DFT results

Q: What does r2SCAN + spin-orbit coupling give for Ni2RhIr3 (space group #15)?
A: The magnetocrystalline anisotropy energy per unit volume is 0.20 MJ/m³, the magnetocrystalline energy is 0.048 meV per magnetic atom and the spin magnetisation is 0.12 T.

Task: estimate the r2SCAN result for monoclinic libethenite (dicopper hydroxide phosphate) (calculated at 300 K).
Answer: phonon frequency at 50% of cumulative κ_lat (grain size 100 nm) 66 1/cm and phonon frequency at 90% of cumulative κ_lat (grain size 100 nm) 336 1/cm

Task: estimate the r2SCAN with HSE06 band edges result for a Nb substitutional on Zr in ordered Hf0.25Zr0.75O2 (space group #121) (4d site at (0, 0.5, 0.25), at the chemical potential limit giving the lowest defect formation energy).
Answer: defect formation energy at mid-gap -0.86 eV

Task: estimate the r2SCAN with HSE06 band edges result for La on Ba's site in Ba(NO3)Cl (space group Pnma).
Answer: ε(+/0) − Ev 3.88 eV and Ec − ε(+/0) 1.02 eV

Q: What does HSE06 give for a S substitutional on As in lanthanum diarsenide (space group #14) (4e (0.46, 0.15, 0.67)) (remark: further charges may be stable)?
A: The ε(+/−) − Ev is 0.13 eV and the Ec − ε(+/−) is 0.27 eV.

Q: What does r2SCAN give for Zr6BCl14 (space group Cmce)?
A: The splitting between the top valence band and the next same-spin band is 0.00 eV.

Q: What does r2SCAN give for Mo2IrB2 (space group #127)?
A: The absolute value of the nuclear quadrupole coupling constant of iridium is 100 MHz, the frequency of the uppermost Ir NQR line is 50.2 MHz and the principal EFG component Vzz at the B site is -0.18 ×10²¹ V/m².

Task: estimate the r2SCAN result for Zr8Co2Pt (space group #12).
Answer: principal EFG component Vzz at the Pt site -10.7 ×10²¹ V/m² and platinum electric field gradient (EFG) asymmetry parameter 0.26

Q: What does r2SCAN+rVV10 give for Ba2CuZn (space group #194)?
A: The total density of states (TDOS) at EF is 0.66 per eV per atom and the bare linear specific-heat coefficient γb is 6.20 mJ/(mol K²).

Q: What does r2SCAN+rVV10 with HSE06 band edges give for the P63/mmc MoS2 (0001)/P63/mmc K3Bi (0001) heterointerface (remark: this method missed its lab check)?
A: The conduction-band offset (MoS2 minus K3Bi) is 0.34 eV.

Task: estimate the r2SCAN result for the Ir/InAlAs2 (110) contact.
Answer: interfacial energy γ 0.93 J/m^2

Q: What does r2SCAN+D3 give for rock-salt lithium iodide?
A: The frequency of the highest optical mode at Γ with LO–TO splitting is 287 1/cm and the LO phonon frequency at Γ is 287 1/cm.